Formula & Symmetry & Case & Functional & Remark & Result \\
\hline
monoclinic HfO$_{2}$ & - & complex formed by strontium at the hafnium position and tungsten at the hafnium position, ground-state configuration in each charge state & DD-r²SCAN & not checked against measurements & (0/−) level relative to the valence band maximum 3.69 eV; linear pressure coefficient of ε(0/-1) − E$_{VBM}$ 7 meV/GPa; d[E$_{C}$ − ε(0/-1)]/dP 1 meV/GPa \\
Si–Ge bond-breaking reaction in the etching of SiGe by aqueous HF$_{2}$⁻ with NH$_{4}$⁺, modeled by the Si(GeH$_{3}$)$_{2}$(OH)-GeH$_{3}$ cluster & - & 3 extra explicit H2O, [preassociated etchant] = 1 M, associative mechanism & LC-ωPBE-D3(BJ)/SMD//B3LYP-D4 & this method missed its lab check; the change with temperature is unreliable; ωB97M-V's barriers for Ge and SiGe are far above those from measured etch rates & log10 of the Eyring rate constant per bond (s⁻¹) at 80 °C and 1 M preassociated etchant -1.0 \\
decomposition of adsorbed (CH₃)₂NNH₂ to adsorbed N(CH₃)₂ and adsorbed NH₂ on Mo(110) with 5.3 preadsorbed Br atoms per nm² & - & periodic surface cell of 1.12 square nanometres & harmonic transition-state theory on RPBE//rev-vdW-DF2 & the layer rearranges into a higher form than its reference, and a lower one may exist; may be too fast, as any rise to the separated fragments isn't counted; the reactant is unbound in this method, so this means little & log10 of the forward rate coefficient in s⁻¹ at 200 °C 8.4; log10 of the forward rate coefficient in s⁻¹ at 300 °C 9.3; log10 of the forward rate coefficient in s⁻¹ at 400 °C 9.9 \\
H_O (one H in an O vacancy) in amorphous In$_{2}$O$_{3}$, modelled in 150-atom cells & - & 7 potential electron traps sampled, Fermi level at the conduction band bottom & HISS & a learned potential made the glass; not checked against measurements & percentage of sites whose stable charge state is +1 100 % \\
β-Ga2O3 & C2/m & Fe on Ga's site next to Ge on Ga's site, charge +1, spin 5/2, on the Ga site with 4 O at a mean 1.84 Å and the Ga site with 6 O at a mean 2.00 Å, about C1 symmetry, nucleus: O with 2 Ga at 1.84 to 1.93 Å and 1 Fe at 1.95 Å, 1.95 Å from the atom with the most spin & HSE06 & - & isotropic hyperfine parameter a for ¹⁷O -13.1 MHz; ¹⁷O anisotropic HFCC A$_{aniso}$ (A∥ = A$_{iso}$ + 2A_aniso) -2.39 MHz; ¹⁷O quadrupolar coupling constant C$_{Q}$ 4.67 MHz; asymmetry parameter η 0.65; net spin within the atom's Voronoi cell 0.135 electrons; s-orbital spin population in the atom's PAW sphere 0.008 electrons \\
amorphous indium zinc oxide with an atomic In:Zn ratio of 1:1 & - & O atom (bonded to 2 In and 2 Zn; 2.65 Å from the defect) at an O vacancy with one H 2.2 Å away (charge -1; as H on metal; the missing O was bonded to 2 In and 1 Zn; the metals nearest to the vacant site are In at 1.6 Å, In at 1.8 Å, Zn at 2.3 Å, In at 3.2 Å and In at 3.3 Å) & LAK on r²SCAN geometries & such values missed their lab check; a learned potential made the glass; the structure isn't a minimum in HSE06; it may ionize in a larger cell; metals trap two of the electrons, and in HSE06 such forms are almost never as stable as charge +1 & C_Q (e²qQ/h) of ¹⁷O -1.05 MHz \\
diamond cubic Si & Fd-3m & Au on Si's site next to In on Si's site, charge +1, spin 1/2, about Cs symmetry, nucleus: Si with 3 Si at 2.33 to 2.35 Å and 1 In at 2.54 Å, 6.27 Å from the atom with the most spin & DD-PBE0 on HSE06 geometries & the isotropic part lacks core polarization & isotropic hyperfine constant a(²⁹Si) -11.9 MHz; anisotropic ²⁹Si hyperfine constant b (A∥ = a + 2b) -7.06 MHz \\
InGaZnO$_{4}$ & P2/m & complex formed by hafnium at the indium position and an oxygen self-interstitial, ordered-cation cell, In site, coordination number 6 (O), d$_{avg}$ = 2.19 Å, M = 1 μB (q = 0), M = 0 μB (q = -1) & r2SCAN & one charge is never the lowest (negative U); such values missed their lab check & Franck–Condon energy E$_{FC}$ in final charge state 0, from the ground-state geometry of initial charge state -1 1.10 eV; Huang–Rhys factor S for relaxation in charge state 0 from the geometry of charge state -1 33; 1D effective phonon energy ħΩ, charge 0, 0/-1 CCD 28 meV; Franck–Condon energy E$_{FC}$ in final charge state -1, from the ground-state geometry of initial charge state 0 1.33 eV; Huang–Rhys factor S for relaxation in charge state -1 from the geometry of charge state 0 41; 1D effective phonon energy ħΩ, charge -1, 0/-1 CCD 28 meV \\
wet-etch reaction in which liquid water breaks the Si-Si bond of silicon modeled as a SiF$_{3}$-SiH(SiH$_{3}$)$_{2}$ cluster & - & microsolvated by 3 additional waters, in pure water, associative channel & ωB97M-V/SMD//B3LYP-D4 & this method missed its lab check & Gibbs free energy of association of the separated reactants into the reactant complex at 25 °C 19.2 kJ mol⁻¹; Gibbs energy of activation Δ‡G for TS1 measured from the isolated reactants (formation of the Si-O bond, 25 °C) 24.8 kJ mol⁻¹; ΔG of the first intermediate (adduct) vs. separated reactants at 25 °C 10.3 kJ mol⁻¹; G$_{rel}$(TS2) at 25 °C (Si–O bond making, isolated reactants = 0) 36.6 kJ mol⁻¹; G(INT2, adduct) − G(separated reactants) at 25 °C 23.3 kJ mol⁻¹; Gibbs free energy of TS3 (Si-O bond cleavage and H transfer) relative to the separated reactants at 25 °C 35.4 kJ mol⁻¹ \\
cubic Y2O3 & Ia-3 & Ni on Y's site, on the Y site with 6 O neighbours at a mean 2.28 Å, net spin 1 μB at charge -2 and 0 μB at charge -3, in a metastable form at charge -3 & r2SCAN & it has rearranged away from the named sites & configuration coordinate displacement ΔQ for the -2/-3 transition 5.15 amu^½ Å; maximum ionic displacement between the -2 and -3 charge states 0.60 Å \\
Mn-substituted Si$_{3}$Ge (P-4m2, 6.25% of Ge atoms replaced, dopant density 7.5×10²⁰ cm⁻³) & - & ordered alloy, periodically repeated neutral dopants, lattice constants fixed at the undoped r2SCAN values, no SOC & HSE06 on r²SCAN geometries & not checked against measurements; its carriers are neither clearly free nor bound & ΔE$_{C}$ on doping (host-core aligned) 0.062 eV; spectral weight retained by the conduction band edge 75 %; CBM weight on Mn 7.4 % \\
interstitial Ge in PSG, P/Si = 0.125 & - & charge state 0, averaged over cells & r²SCAN+rVV10 on r²SCAN geometries & not checked against measurements; the glass is a bond-switching model; a lower path may be missing & barrier to diffuse 10 Å from its lowest-energy site 2.45 eV \\
the reaction Al(acac)I* → AlI* + acac* on Al/Cu-terminated η2-CuAl(001) (axes b < c < a) & - & acac: acetylacetonate & harmonic transition-state theory on r²SCAN+rVV10//rev-vdW-DF2 & the same calculation in rev-vdW-DF2 missed its lab check on barriers & log10 of the forward rate coefficient in s⁻¹ at 200 °C -4.5; log10 of the forward rate coefficient in s⁻¹ at 300 °C -1.0; log10 of the forward rate coefficient in s⁻¹ at 400 °C 1.5; log10 of the reverse rate constant in s⁻¹ at 300 °C, per site at unit coverages 7.1 \\
β-Si$_{3}$N$_{4}$(0001) surface with 6.0 NH$_{2}$ and 6.0 NH groups per nm² & - & C atom (in a molecule with no bond to the surface; bonded to 2 H, N and C; one of 4 alike) of intact adsorbed Hf(NEtMe)4, at a coverage of 0.67/nm² & r²SCAN ΔSCF on r²SCAN+rVV10 geometries & not checked against measurements & C 1s chemical shift referenced to the carbon atom bonded to 2 H, N and C in the free tetrakis(ethylmethylamido)hafnium molecule -0.53 eV; initial-state effect on the C 1s BE shift, referenced to C with 2 H, N and C neighbours in gas-phase tetrakis(ethylmethylamido)hafnium 0.11 eV; C 1s final-state shift ΔE$_{fs}$, referenced to C bonded to 2 H, N and C in the free Hf(NEtMe)4 molecule -0.64 eV \\
polar Pca2₁ phase of Hf$_{0.25}$Zr$_{0.75}$O$_{2}$ with 6.25 cat.% Ga and compensating vacancies on 1.56% of O sites & - & fully relaxed Zr$_{23}$Hf$_{7}$Ga$_{2}$O$_{63}$ supercell, one special quasi-random structure & r2SCAN & not checked against measurements & theoretical band gap E$_{g}$ (counting any defect levels) 4.0 eV \\
polar orthorhombic (Pca21) Hf0.5Zr0.5O2 with Lu on 6.25% of the cation sites and compensating vacancies on 1.56% of the O sites & - & (001) film at 0% biaxial strain, one quasi-random Hf15Zr15Lu2O63 cell, uniform polarization reversal with the polar and spacer layers swapping roles & HSE06 on r²SCAN+rVV10 geometries & not checked against measurements & energy barrier to polarisation reversal, ΔE$_{b}$ 48.4 meV per formula unit \\
bare NiAl(110) & - & ordered monolayer of the phosphonic acid C8H19O3P (R-PO(OH)2 → RPO3* + H2, R = octyl), 3.46 molecules per nm², 2 per cell & optB88-vdW on rev-vdW-DF2 geometries & not checked against measurements; noisy by about 0.05 eV & work function of the unfunctionalized surface 4.89 eV \\
non-crystalline In–Ga–Zn oxide with [In]:[Ga]:[Zn] = 4:1:1 & - & O atom (bonded to 2 In, 1 Ga and 1 Zn; 2.79 Å from the defect) at interstitial H (charge -1; as H on metal; nearest metals In at 1.8 Å, Zn at 2.0 Å, In at 2.6 Å, Ga at 3.0 Å and Ga at 3.2 Å) & HSE06 on r²SCAN geometries & such values missed their lab check; a learned potential made the glass; usually not the lowest form at this charge & C_Q (e²qQ/h) of ¹⁷O -1.79 MHz \\
non-crystalline In–Ga–Zn oxide with [In]:[Ga]:[Zn] = 3:2:1 & - & O atom (bonded to 1 In and 2 Ga at 1.83 to 2.11 Å), pristine structure from quench run 6 & HSE06 on r²SCAN geometries & such values missed their lab check; a learned potential made the glass & C_Q (e²qQ/h) of ¹⁷O 5.13 MHz \\
rutile TiO$_{2}$ & P4$_{2}$/mnm & vanadium at the titanium position, μ$_{tot}$(q = +1) = 0 μB, μ$_{tot}$(q = 0) = 1 μB & HISS + one-dimensional multiphonon theory with HSE06 coupling & depends on the cell's size; the host also self-traps holes; other routes probably dominate; depends on where the coupling is taken; such values missed their lab check badly, and real capture can be far faster & σ$_{p}$ (direct multiphonon, 300 K, q = 0) 9.2e-17 cm² \\
N on Si's site with added H near the interface of nitrided SiO2 on Si(001) & - & 2.6 Å into the Si from interface 1 & HISS & one site in one model; includes a wider rearrangement of the stack; the passivant doesn't stay bonded at the defect; not checked against measurements & E$_{b}$(H) at constant q = 0 (vs. free H atom, E$_{b}$ > 0 means bound) 3.93 eV; binding energy E$_{b}$ with respect to a free H atom (E$_{F}$ at Si mid-gap, E$_{b}$ > 0 if bound) 3.93 eV \\
one Se atom on free-standing monolayer h-BN with a 21.8° tilt boundary of pentagons and heptagons, with B-B bonds & - & the relaxed defect's two sides differ, and one is called the upper, at the transition state for passing through & HSE06-D3(BJ) on r²SCAN+rVV10 geometries & bonds of the sheet break open; the gap may be that of the cell's other boundary & theoretical HOMO–LUMO gap at the Γ point in a periodic sheet of 96 atoms 3.62 eV \\
a Ge dangling bond (backed by two Si and one Ge) near the interface of SiO2 on relaxed Si0.5Ge0.5(001) & - & 0.5 Å into the Si0.5Ge0.5 from interface 2, total charge 0, reaction: Ge-H + HF → Ge-F + H2 & r²SCAN+rVV10 + transition-state theory with a kT/h prefactor & one path at one site in one model; the products have a lower arrangement; not checked against measurements & log10 of the reverse-reaction rate per second with zero-point vibrational energy correction, 125 °C 0.4; log10 of the reverse-reaction rate per second with zero-point vibrational energy correction, 400 °C 5.7 \\
BN & F-43m & vacancy of N next to interstitial H, charge +1, spin 1/2, about C3v symmetry, nucleus: B with 4 N at 1.55 to 1.59 Å, 4.3 Å from the atom with the most spin, mean of 3 alike & r²SCAN on HSE06 geometries & in a test radical the isotropic part was over 25% off the all-electron value & ¹¹B Fermi contact term A$_{iso}$ 7.74 MHz; ¹¹B anisotropic hyperfine constant b (A∥ = a + 2b) 0.97 MHz \\
α-cristobalite SiO$_{2}$(101) surface with 4.9 single silanol groups/nm² & - & reaction O-GaMe2* + OH → O-GaMe(CH2)* + H2O (hydrogen abstraction by a radical; following O-H* + GaMe3 → O-GaMe2* + CH4; the grafted Ga is bonded to one O and one OH of the surface), simulation cell of area 1.63 nm² & r²SCAN+rVV10 & - & slab HOMO energy vs. vacuum before reaction -6.75 eV; vacuum-aligned lowest empty level of the slab before the surface reaction -1.49 eV; highest occupied level of the slab relative to the vacuum level after the reaction and removal of any gaseous product -5.97 eV; lowest unoccupied eigenvalue of the final-state slab (E$_{vac}$ = 0, any gas-phase product removed) -2.86 eV \\
monoclinic (P21/c) Hf$_{0.5}$Zr$_{0.5}$O$_{2}$ with Sc on 6.25% of cation sites and Cl on 3.12% of anion sites & - & fully relaxed Hf$_{15}$Zr$_{15}$Sc$_{2}$O$_{62}$Cl$_{2}$ supercell, one special quasi-random structure & r2SCAN & not checked against measurements & smallest pseudocubic lattice constant 5.145 Å; intermediate edge length of the pseudocubic cell 5.253 Å; pseudocubic long-axis length 5.277 Å \\
polar orthorhombic (Pca21) ZrO$_{2}$ with Sn on 6.25% of the cation sites & - & (111) film, 0% biaxial strain, Zr$_{30}$Sn$_{2}$O$_{64}$ SQS cell, single domain, axis 1 = long axis, axis 3 ∥ P (fluorite reference) & r²SCAN+rVV10 & not checked against measurements & substrate-clamped piezoelectric constant d$_{33}$,f in the out-of-plane direction -2.83 pm/V \\
reaction Rh(acac)(cod)* → Rh(cod)* + acac* on Rh(211) precovered with 11.2 H per nm² & - & 1.78 nm² cell, acac: acetylacetonate, cod: 1,5-cyclooctadiene & harmonic transition-state theory on r²SCAN+rVV10//rev-vdW-DF2 & the same calculation in rev-vdW-DF2 missed its lab check on clean surfaces' barriers; any barrier to entering the layer is left out; only an estimate, as no saddle converged; the slab's lower magnetic state isn't used; may be too fast, as any rise to the separated fragments isn't counted & log10 γ (reaction probability per gas-phase collision with the surface, no blocking by the layer, 300 °C) 0.0 \\
aqueous [Y(NO3)(OH)(H2O)5]⁺ & - & distorted dodecahedral, singlet, ligand bound by 2 O; ligand, in any protonation state: nitrate & ωB97M-V/SMD//B3LYP-D4 with no outer waters & - & net atomic charge of yttrium from intrinsic atomic orbitals 1.42 e; IAO fragment charge of the NO$_{3}$ ligand -0.70 e; average IAO charge per water ligand 0.17 e; IAO charge on the hydroxide ligand -0.57 e; maximum hydrogen IAO charge 0.434 e \\
a single Os adatom on W(100) & - & - & transition-state theory on PBEsol with r²SCAN+rVV10's prefactor & the same calculation in r2SCAN+rVV10 missed its lab check on barriers; the prefactor is assumed, and may be tenfold off & exchange rate per path with a surface atom at 25 °C 7.8e-17 s⁻¹; exchange rate per path with a surface atom at 100 °C 4e-11 s⁻¹; exchange rate per path with a surface atom at 250 °C 0.00013 s⁻¹; exchange rate per path with a surface atom at 400 °C 0.52 s⁻¹ \\
amorphous gallium zinc oxide with an atomic Ga:Zn ratio of 1:1 & - & Zn atom (bonded to 5 O at 1.98 to 2.12 Å), pristine structure from quench run 4 & HSE06 on r²SCAN geometries & such values missed their lab check; a learned potential made the glass & ⁶⁷Zn NQCC (C_Q) 18.0 MHz \\
polar Pca2₁ phase of HfO$_{2}$ with 6.25 cat.% La and compensating vacancies on 1.56% of O sites & - & (111) film with ε$_{xx}$ = ε$_{yy}$ = +2% in the film plane, one Hf$_{30}$La$_{2}$O$_{63}$ SQS supercell, homogeneous reversal, former spacer layers carrying the polarization afterwards and former polar layers acting as spacers & HSE06 on r²SCAN+rVV10 geometries & another path to the same state is lower & theoretical band gap E$_{g}$ (at the transition state) 5.2 eV \\